## NaRb₂P (No. 194)
r²SCAN+SOC results
mean electron effective mass: 0.17 m_e

## ZnSnS₂ (No. 8), free-standing 2D crystal, 3L
r²SCAN+D3(BJ)-ATM+SOC results
mean electron effective mass: 0.34 m_e